First-principles data

| Formula | Symmetry | Case | Functional | Remark | Surface energy [J/m2] |
|---|---|---|---|---|---|
| In3PSb2 | P-3m1 | (11-20) surface, 8.0 Å film | DFT (PBEsol) | - | 0.6 |
| Cu1 Fe1 Hf2(110) surface | Fm-3m | 4.5 Å thick layer | HSE06 hybrid DFT | doubtful: it includes the strain energy of another functional's geometry | 1.9 |
| Cr4 Ni1 V5(110) surface | P4/mmm | 8.2 Å thick layer | HSE06 hybrid DFT | doubtful: it includes the strain energy of another functional's geometry | 3.1 |
| Ca1 Pt5 Y4(101) surface | P4/mmm | 13.5 Å thick layer | HSE06 hybrid DFT | doubtful: it includes the strain energy of another functional's geometry | 1.5 |